According to DFT (r2SCAN), Y2NiPd7P4 [P-1] (close pair) has a shortest distance between the two Ni atoms of 2.748 Å.